Compound	Symmetry	System	Theory	Result
CaSr₂BaSb₂O	#107	-	SCAN0	calculated band gap 2.38 eV
NaCl-type indium monophosphide	-	ε_[110] = +1.6%, uniaxial	HSE03	DOS near EF (about ±0.2 eV) 0.459 states/eV per atom; average Fermi velocity 7.756 10⁵ m/s
Ni₂Pt₂Co₃Mn	#115	at 4 gigapascals	PBEsol	DOS near EF (about ±0.2 eV) 1.107 states/eV per atom; spin polarisation near the Fermi level -16.80 %; maximum spin magnetic moment on a single atom 3.200 μ_B
S₂I	#12	-	GW (G₀W₀@r2SCAN)	calculated band gap 1.55 eV